* Te2As2S (R-3m, #166): LDA energy of formation -0.12 eV per atom
* BeZnCd2SeTe3 (Cm, #8): SG4 energy of formation -0.34 eV per atom
* Li3PS3O (Cm, #8): HSE06 (remark: doubtful: it includes the strain energy of another functional's geometry) energy of formation -1.36 eV per atom
* W2Si (Fddd): PBEsol energy of formation -0.21 eV per atom
* Mg2Zn8Se2Te5S3 (Pm, #6): SevenNet-l3i5 (machine-learned potential) energy of formation -0.69 eV per atom
* HgZn2Te3 (Cc, #9): MACE-MPA-0 (machine-learned potential) energy of formation -0.39 eV per atom
* Mg2CdY3PtCu2 (Amm2, #38): LDA (remark: doubtful: it includes the strain energy of another functional's geometry) energy of formation -0.44 eV per atom
* Ba3CaSe4 (Cmmm): HSE06 energy of formation -2.24 eV per atom
* Nb2VRu6Zn3 (Immm, #71): HSE06 energy of formation -0.40 eV per atom
* Cs4Au2Cu2TeSe2S (P1): LDA (remark: doubtful: it includes the strain energy of another functional's geometry) energy of formation -0.68 eV per atom
* InGa2Te2Se (Cm, #8): r2SCAN+D3(BJ) energy of formation -0.48 eV per atom
* TaCrN (P31m): r2SCAN+rVV10 (remark: doubtful: it includes the strain energy of another functional's geometry) energy of formation -0.60 eV per atom